Task: estimate the DFT-r2SCAN result for the (011) facet of SrCuO₂(O₂) (P1̄, No. 2) (terminated by O over SrO).
Answer: out-of-plane displacement of outer oxygen atoms (positive away from the slab centre) 0.34 Å